First-principles data

An O atom (bonded to 1 In and 2 Ga at 1.85 to 2.25 Å) in amorphous 2:3:1 indium-gallium-zinc oxide (pristine structure from quench run 6) was studied in LAK on r2SCAN geometries (remark: such values missed their lab check; a learned potential made the glass), where its quadrupole coupling C_Q of ¹⁷O equals 3.80 MHz.

Within r2SCAN, an O atom (bonded to 1 In, 1 Ga and 2 Zn; 3.20 Å from the defect) at an O vacancy (charge 0; the missing O was bonded to 2 In, 1 Ga and 1 Zn; nearest metals In at 2.3 Å, In at 2.4 Å, Zn at 2.5 Å, Ga at 3.0 Å and Zn at 3.2 Å) in amorphous In-Ga-Zn oxide (In:Ga:Zn = 2:1:3) (remark: such values missed their lab check; a learned potential made the glass) is found to have a quadrupole coupling C_Q of ¹⁷O of 1.76 MHz and a field-gradient asymmetry η of 0.88.

Within LAK on r2SCAN geometries, an O atom (bonded to 3 In and 1 Zn; 2.97 Å from the defect) at an O vacancy with one H 3.7 Å away (charge -1; as H on metal; the missing O was bonded to 1 In, 1 Ga and 2 Zn; the metals nearest to the vacant site are Zn at 1.6 Å, In at 2.0 Å, In at 2.2 Å, Zn at 2.3 Å and Ga at 3.0 Å) in amorphous In-Ga-Zn oxide (In:Ga:Zn = 4:2:3) (remark: such values missed their lab check; a learned potential made the glass; it may ionize in a larger cell; metals trap two of the electrons, and in HSE06 such forms are almost never as stable as charge +1) is found to have a quadrupole coupling C_Q of ¹⁷O of 2.70 MHz.

An O atom (bonded to 4 In; 2.79 Å from the defect) at an O vacancy holding two H (charge +2; as one H on metal and a hydroxyl; the missing O was bonded to 4 In; nearest metals In at 2.1 Å, In at 2.3 Å, In at 2.3 Å, In at 2.7 Å and Zn at 3.7 Å) in amorphous In-Zn-O with In:Zn = 2:1 was studied in LAK on r2SCAN geometries (remark: such values missed their lab check; a learned potential made the glass), where its quadrupole coupling C_Q of ¹⁷O equals 2.89 MHz.

Within LAK on r2SCAN geometries, an O atom (bonded to 2 In and 2 Ga at 2.01 to 2.34 Å) in amorphous 1:2:1 indium-gallium-zinc oxide (pristine structure from quench run 7) (remark: such values missed their lab check; a learned potential made the glass; the sign means little, as η is near 1) is found to have a quadrupole coupling C_Q of ¹⁷O of -1.66 MHz.

An O atom (bonded to 1 In and 2 Ga; 3.97 Å from the defect) at an O vacancy (charge +2; the missing O was bonded to 3 Ga; nearest metals Ga at 2.2 Å, Ga at 2.3 Å, Ga at 2.3 Å, Ga at 3.4 Å and In at 3.4 Å) in amorphous In-Ga-O with In:Ga = 1:5 was studied in r2SCAN (remark: such values missed their lab check; a learned potential made the glass), where its quadrupole coupling C_Q of ¹⁷O equals 5.25 MHz and its field-gradient asymmetry η equals 0.51.

An O atom (bonded to 4 Zn; 3.80 Å from the defect) at an O vacancy (charge +2; the missing O was bonded to 1 Ga and 3 Zn; nearest metals Zn at 2.0 Å, Zn at 2.1 Å, Zn at 2.1 Å, Ga at 2.5 Å and Zn at 3.2 Å) in amorphous 1:3:6 indium-gallium-zinc oxide was studied in r2SCAN (remark: such values missed their lab check; a learned potential made the glass; the sign means little, as η is near 1), where its quadrupole coupling C_Q of ¹⁷O equals -2.06 MHz and its field-gradient asymmetry η equals 0.94.

An O atom (bonded to 2 In and 1 Ga; 2.70 Å from the defect) at interstitial H (charge -1; as a hydroxyl; nearest metals Ga at 2.4 Å, In at 2.5 Å, In at 2.7 Å, In at 2.9 Å and In at 3.0 Å) in amorphous In-Ga oxide (In:Ga = 2:1) was studied in r2SCAN (remark: such values missed their lab check; a learned potential made the glass; the structure isn't a minimum in HSE06; it may ionize in a larger cell; metals trap two of the electrons, and in HSE06 such forms are almost never as stable as charge +1), where its quadrupole coupling C_Q of ¹⁷O equals 4.41 MHz and its field-gradient asymmetry η equals 0.20.

Within LAK on r2SCAN geometries, an O atom (bonded to 2 In and 2 Zn at 2.02 to 2.24 Å) in amorphous In-Zn-O with In:Zn = 1:3 (pristine structure from quench run 6) (remark: such values missed their lab check; a learned potential made the glass) is found to have a quadrupole coupling C_Q of ¹⁷O of 1.87 MHz.

An O atom (bonded to 2 In and 1 Ga; 2.99 Å from the defect) at an O vacancy holding one H (charge -1; as H on metal; the missing O was bonded to 4 In; nearest metals In at 1.8 Å, In at 1.9 Å, In at 2.1 Å, In at 2.8 Å and Ga at 3.7 Å) in amorphous 5:1:3 indium-gallium-zinc oxide was studied in HSE06 on r2SCAN geometries (remark: such values missed their lab check; a learned potential made the glass; it may ionize in a larger cell; metals trap two of the electrons, and in HSE06 such forms are almost never as stable as charge +1), where its quadrupole coupling C_Q of ¹⁷O equals 4.89 MHz.

Within LAK on r2SCAN geometries, an O atom (bonded to 1 In and 2 Ga; 3.71 Å from the defect) at an O vacancy (charge +2; the missing O was bonded to 1 In and 2 Ga; nearest metals Ga at 2.0 Å, Ga at 2.1 Å, In at 2.2 Å, Ga at 3.3 Å and Ga at 3.5 Å) in amorphous In-Ga-O with In:Ga = 1:2 (remark: such values missed their lab check; a learned potential made the glass) is found to have a quadrupole coupling C_Q of ¹⁷O of 4.93 MHz.

Within LAK on r2SCAN geometries, an O atom (bonded to 1 Ga and 3 Zn at 1.88 to 2.07 Å) in amorphous Ga-Zn-O with Ga:Zn = 1:5 (pristine structure from quench run 6) (remark: such values missed their lab check; a learned potential made the glass; the sign means little, as η is near 1) is found to have a quadrupole coupling C_Q of ¹⁷O of 2.72 MHz.

An O atom (bonded to 1 Ga and 2 Zn; 3.81 Å from the defect) at interstitial H (charge -1; as H on metal; nearest metals Zn at 1.6 Å, Zn at 1.7 Å, Ga at 2.5 Å, Zn at 2.9 Å and Zn at 2.9 Å) in amorphous Ga-Zn-O with Ga:Zn = 1:2 was studied in r2SCAN (remark: such values missed their lab check; a learned potential made the glass; usually not the lowest form at this charge; includes a lasting rearrangement of the glass), where its quadrupole coupling C_Q of ¹⁷O equals 4.82 MHz and its field-gradient asymmetry η equals 0.40.

Within LAK on r2SCAN geometries, an O atom (bonded to 2 Ga and 1 Zn at 1.80 to 2.01 Å) in amorphous Ga-Zn-O with Ga:Zn = 2:1 (pristine structure from quench run 6) (remark: such values missed their lab check; a learned potential made the glass) is found to have a quadrupole coupling C_Q of ¹⁷O of 5.45 MHz.

An O atom (bonded to 3 Ga and 1 Zn; 2.73 Å from the defect) at interstitial H (charge -1; as H on metal; nearest metals Ga at 1.6 Å, Zn at 2.0 Å, Ga at 3.1 Å, Zn at 3.1 Å and Zn at 3.2 Å) in amorphous Ga-Zn-O with Ga:Zn = 5:1 was studied in r2SCAN (remark: such values missed their lab check; a learned potential made the glass; usually not the lowest form at this charge; includes a lasting rearrangement of the glass), where its quadrupole coupling C_Q of ¹⁷O equals 1.96 MHz and its field-gradient asymmetry η equals 0.27.

An O atom (bonded to 3 In; 2.69 Å from the defect) at an O vacancy holding two H (charge 0; as two H on metals; the missing O was bonded to 3 In; nearest metals In at 1.9 Å, In at 2.1 Å, In at 2.3 Å, In at 3.1 Å and Ga at 3.4 Å) in amorphous 2:1:1 indium-gallium-zinc oxide was studied in HSE06 on r2SCAN geometries (remark: such values missed their lab check; a learned potential made the glass), where its quadrupole coupling C_Q of ¹⁷O equals 4.08 MHz.

Within HSE06 on r2SCAN geometries, an O atom (bonded to 3 Ga; 3.27 Å from the defect) at interstitial H (charge -1; as a hydroxyl; nearest metals Ga at 2.5 Å, Ga at 2.5 Å, Ga at 2.7 Å, Ga at 3.2 Å and Ga at 3.2 Å) in Ga2O3 with an amorphous structure (remark: such values missed their lab check; a learned potential made the glass; metals trap two of the electrons) is found to have a quadrupole coupling C_Q of ¹⁷O of 6.17 MHz.

An O atom (bonded to 1 In and 3 Zn; 2.73 Å from the defect) at two interstitial H from a split H2 (charge 0; as one H on metal and a hydroxyl; the metals nearest to either H are Zn at 1.7 Å, Zn at 1.8 Å, In at 2.7 Å, Zn at 2.7 Å and Zn at 2.7 Å) in amorphous 5:1:6 indium-gallium-zinc oxide was studied in LAK on r2SCAN geometries (remark: such values missed their lab check; a learned potential made the glass), where its quadrupole coupling C_Q of ¹⁷O equals -2.46 MHz.

An O atom (bonded to 1 In and 2 Ga; 2.83 Å from the defect) at an O vacancy (charge +2; the missing O was bonded to 3 Ga and 1 Zn; nearest metals Ga at 2.1 Å, Ga at 2.3 Å, Ga at 2.3 Å, Zn at 2.4 Å and Ga at 3.0 Å) in amorphous 1:3:2 indium-gallium-zinc oxide was studied in r2SCAN (remark: such values missed their lab check; a learned potential made the glass), where its quadrupole coupling C_Q of ¹⁷O equals 5.54 MHz and its field-gradient asymmetry η equals 0.23.

Within LAK on r2SCAN geometries, an O atom (bonded to 3 Ga; 2.58 Å from the defect) at interstitial H (charge -1; as H on metal; nearest metals Ga at 1.8 Å, In at 1.9 Å, Ga at 2.8 Å, Ga at 3.0 Å and Zn at 3.2 Å) in amorphous 1:4:1 indium-gallium-zinc oxide (remark: such values missed their lab check; a learned potential made the glass; usually not the lowest form at this charge) is found to have a quadrupole coupling C_Q of ¹⁷O of 5.82 MHz.

Within r2SCAN with semicore states, an O atom (bonded to 4 In at 2.06 to 2.51 Å) in amorphous In-Zn oxide (In:Zn = 1:1) (defect-free, quenched sample 5) (remark: such values missed their lab check; a learned potential made the glass) is found to have a quadrupole coupling C_Q of ¹⁷O of -2.39 MHz.

An O atom (bonded to 3 In and 1 Zn; 3.34 Å from the defect) at an O vacancy (charge 0; the missing O was bonded to 2 In and 2 Zn; nearest metals Zn at 1.6 Å, Zn at 1.8 Å, In at 1.8 Å, In at 2.5 Å and Zn at 3.7 Å) in amorphous In-Ga-Zn oxide (In:Ga:Zn = 3:1:1) was studied in r2SCAN (remark: such values missed their lab check; a learned potential made the glass; the sign means little, as η is near 1), where its quadrupole coupling C_Q of ¹⁷O equals 1.51 MHz and its field-gradient asymmetry η equals 0.90.

An O atom (bonded to 2 In, 1 Ga and 1 Zn; 3.79 Å from the defect) at interstitial H (charge +1; as a hydroxyl; nearest metals Zn at 2.4 Å, In at 2.5 Å, Zn at 2.5 Å, Ga at 2.6 Å and Zn at 2.7 Å) in amorphous In-Ga-Zn oxide (In:Ga:Zn = 3:2:1) was studied in HSE06 on r2SCAN geometries (remark: such values missed their lab check; a learned potential made the glass), where its quadrupole coupling C_Q of ¹⁷O equals -3.08 MHz.

Within r2SCAN with semicore states, an O atom (bonded to 1 In and 3 Zn at 1.94 to 2.12 Å) in amorphous In-Zn oxide (In:Zn = 1:2) (defect-free, quenched sample 3) (remark: such values missed their lab check; a learned potential made the glass) is found to have a quadrupole coupling C_Q of ¹⁷O of -1.58 MHz.

Within LAK on r2SCAN geometries, an O atom (bonded to 4 In; 2.86 Å from the defect) at an O vacancy with one H 4.0 Å away (charge -1; as H on metal; the missing O was bonded to 4 In; the metals nearest to the vacant site are In at 1.7 Å, In at 1.9 Å, In at 2.0 Å, Zn at 3.7 Å and Ga at 3.8 Å) in amorphous In-Ga-Zn oxide (In:Ga:Zn = 4:1:1) (remark: such values missed their lab check; a learned potential made the glass; metals trap two of the electrons, and in HSE06 such forms are almost never as stable as charge +1; the sign means little, as η is near 1) is found to have a quadrupole coupling C_Q of ¹⁷O of -2.46 MHz.

Within r2SCAN, an O atom (bonded to 4 In; 2.77 Å from the defect) (the higher in coupling of 2 such) at an O vacancy holding two H (charge +2; as one H on metal and a hydroxyl; the missing O was bonded to 3 In and 1 Ga; nearest metals In at 2.1 Å, Ga at 2.2 Å, In at 2.2 Å, In at 2.5 Å and In at 3.4 Å) in amorphous In-Ga-O with In:Ga = 3:1 (remark: such values missed their lab check; a learned potential made the glass) is found to have a quadrupole coupling C_Q of ¹⁷O of 2.49 MHz and a field-gradient asymmetry η of 0.56.

An O atom (bonded to 4 In; 3.13 Å from the defect) (the higher in coupling of 2 such) at interstitial H (charge -1; as a hydroxyl; nearest metals In at 2.5 Å, In at 2.6 Å, In at 2.7 Å, In at 2.9 Å and In at 3.0 Å) in amorphous In2O3 was studied in LAK on r2SCAN geometries (remark: such values missed their lab check; a learned potential made the glass; it may ionize in a larger cell; metals trap two of the electrons, and in HSE06 such forms are almost never as stable as charge +1), where its quadrupole coupling C_Q of ¹⁷O equals -1.39 MHz.

Within LAK on r2SCAN geometries, an O atom (bonded to 3 In and 1 Zn; 3.37 Å from the defect) at an O vacancy (charge 0; the missing O was bonded to 1 In and 3 Zn; nearest metals Zn at 1.7 Å, In at 1.8 Å, Zn at 2.1 Å, Zn at 2.2 Å and Zn at 3.2 Å) in amorphous In-Zn-O with In:Zn = 1:5 (remark: such values missed their lab check; a learned potential made the glass; includes a lasting rearrangement of the glass) is found to have a quadrupole coupling C_Q of ¹⁷O of -1.64 MHz.

An O atom (bonded to 2 Ga and 2 Zn; 3.21 Å from the defect) at an O vacancy (charge 0; the missing O was bonded to 2 Ga and 1 Zn; nearest metals Ga at 1.6 Å, Zn at 1.7 Å, Ga at 2.8 Å, Zn at 3.0 Å and Ga at 3.2 Å) in amorphous Ga-Zn-O with Ga:Zn = 1:1 was studied in HSE06 on r2SCAN geometries (remark: such values missed their lab check; a learned potential made the glass), where its quadrupole coupling C_Q of ¹⁷O equals 4.08 MHz.

An O atom (bonded to 3 In at 2.09 to 2.10 Å) in amorphous In-Zn-O with In:Zn = 5:1 (pristine structure from quench run 3) was studied in r2SCAN with semicore states (remark: such values missed their lab check; a learned potential made the glass), where its quadrupole coupling C_Q of ¹⁷O equals 5.07 MHz.

Within LAK on r2SCAN geometries, an O atom (neighbours Ga at 1.95 Å (which has 4 O), In at 2.15 Å (5 O), In at 2.17 Å (6 O), Zn at 2.28 Å (4 O); 2.02 Å from the defect) at an O vacancy holding one H (charge -1; as H on metal; the missing O was bonded to 1 In and 2 Zn; nearest metals Zn at 1.8 Å, Zn at 2.0 Å, In at 2.1 Å, In at 3.3 Å and Ga at 3.4 Å) in amorphous 3:1:2 indium-gallium-zinc oxide (remark: such values missed their lab check; a learned potential made the glass; it may ionize in a larger cell; metals trap two of the electrons, and in HSE06 such forms are almost never as stable as charge +1) is found to have a quadrupole coupling C_Q of ¹⁷O of 2.35 MHz and a field-gradient asymmetry η of 0.66.

An O atom (bonded to 2 In and 1 Ga at 1.91 to 2.19 Å) in amorphous In-Ga-O with In:Ga = 1:1 (pristine structure from quench run 6) was studied in r2SCAN with semicore states (remark: such values missed their lab check; a learned potential made the glass), where its quadrupole coupling C_Q of ¹⁷O equals 3.29 MHz.